Simulation summary

Zn3BeSe4 (I-42m), Zn on Se's site
functional: DD-RSH-CAM
ε(+2/+1) − E$_{v}$: 1.90 eV
E$_{c}$ − ε(+2/+1): 1.69 eV
ε(+1/0) − E$_{v}$: 2.20 eV
E$_{c}$ − ε(+1/0): 1.39 eV
ε(0/-1) − E$_{v}$: 2.71 eV
E$_{c}$ − ε(0/-1): 0.89 eV

α-tellurium dioxide (P4$_{1}$2$_{1}$2, No. 92), tellurium-site antimony (Sb$_{\mathrm{Te}}$)
functional: HSE06
ε(+1/0) − E$_{v}$: 1.02 eV
E$_{c}$ − ε(+1/0): 3.14 eV
ε(0/-1) − E$_{v}$: 1.05 eV
E$_{c}$ − ε(0/-1): 3.11 eV

LaAsO4 (I41/a), interstitial As
functional: HSE06
ε(+1/-1) − E$_{v}$: 3.90 eV
E$_{c}$ − ε(+1/-1): 2.38 eV
ε(-1/-3) − E$_{v}$: 4.72 eV
E$_{c}$ − ε(-1/-3): 1.56 eV

chalcopyrite In$_{0.5}$Al$_{0.5}$As, arsenic vacancy (V$_{\mathrm{As}}$)
functional: HSE06
remark: further charges may be stable
ε(+3/+1) − E$_{v}$: 0.10 eV
E$_{c}$ − ε(+3/+1): 1.54 eV
ε(+1/-1) − E$_{v}$: 1.25 eV
E$_{c}$ − ε(+1/-1): 0.39 eV